Calculated properties

- C4H8Br4STe in P-1: HSE06 computed band gap 2.68 eV